Task: estimate the DFT (r2SCAN) result for HfTi2Se (Cmcm).
Answer: states at the Fermi level per eV per atom of its element (Hf 5d) 0.41, states at the Fermi level per eV per atom of its element (Ti 3d) 0.85 and states at the Fermi level per eV per atom of its element (Se 4p) 0.023

Task: estimate the DFT (r2SCAN) result for YRh₄O₈ (R3̄m).
Answer: states at the Fermi level per eV per atom of its element (Y 4d) 0.004, states at the Fermi level per eV per atom of its element (Rh 4d) 0.16 and states at the Fermi level per eV per atom of its element (O 2p) 0.051

Q: What does DFT (r2SCAN) give for Ca₂LaPd₉ (R3̄m)?
A: The states at the Fermi level per eV per atom of its element (Ca 3d) is 0.087, the states at the Fermi level per eV per atom of its element (La 5d) is 0.28, the states at the Fermi level per eV per atom of its element (La 4f) is 0.027 and the states at the Fermi level per eV per atom of its element (Pd 4d) is 0.63.

Task: estimate the DFT (r2SCAN) result for Ag₆In₅Ga (Immm).
Answer: states at the Fermi level per eV per atom of its element (Ag 4d) 0.051, states at the Fermi level per eV per atom of its element (In 5s) 0.12, states at the Fermi level per eV per atom of its element (In 5p) 0.31, states at the Fermi level per eV per atom of its element (Ga 4s) 0.11 and states at the Fermi level per eV per atom of its element (Ga 4p) 0.32